[PBEsol with a finer k-mesh on r2SCAN+rVV10 geometries] wurtzite Al0.67Sc0.33N(0001) thin-film capacitor with its top and bottom Mo(110) electrodes shorted together, 8 cation planes thick, ordered alloy with zigzag chains of the rarer cation, bcc Mo strained to fit the film, single domain, with Si in place of all the outermost cations at its top interface, polarized toward the top interface (remark: the same calculation in HSE06 missed its lab check): electron Schottky barrier height with polarization pointing away from the interface = 0.80 eV, φBn at the interface where P points from the film into the electrode = 1.72 eV, φBp at the interface where P points from the electrode into the film = 2.09 eV, EF − EV at the interface that the polarisation points towards = 1.17 eV
[rev-vdW-DF2] CH3CH2OH on the methylcyclopentadienyl-modified Ir(111) slab (initial MeCp surface density 1.9 per nm²), periodic surface cell of 1.61 square nanometres (remark: this method missed its lab check on clean surfaces): adsorption energy E_ads (negative = bound) = -0.62 eV